Computed values

## monoclinic Ni2AlP (#14)
r²SCAN results
shortest distance between two atoms: 2.218 Å

## 211 MAX phase Nb2AlC, Ag at the Al position (Ag(Al)), 1 in every 8 substituted
HSE06 results
remark: doubtful
substitution energy: 1.68 eV

## hexagonal Zr2MoB6 (#191), neutral B vacancy (V(B)), 27-site supercell
LAK results
density of states within about 0.4 eV of the Fermi level: 0.272 states/eV per atom

## monoclinic AuSn4Sb (#15)
HSE06 results
remark: doubtful: it includes the strain energy of another functional's geometry
formation energy: 0.07 eV per atom

## beta-potassium silanide, Ge at the Si position (Ge(Si)), 1 in every 8 substituted
HISS results
calculated widest gap near the Fermi level: 3.658 eV
calculated gap between filled and empty levels: 3.658 eV

## CoAl6Si2 (P-62m)
PET-OMat-S (machine-learned potential) results
elastic constant C44: 28.26 GPa
Poisson's ratio (Hill average): 0.324

## trigonal Zr2Pd3NiAl2 (#156), (11-20) slab, 10.5-Å-thick slab
HSE06 results
density of states within about 0.2 eV of the Fermi level: 0.450 states/eV per atom

## rhombohedral Li4CaSb2 (#166), (10-11) slab, 7.9-Å-thick slab
r²SCAN results
surface energy: 0.58 J/m²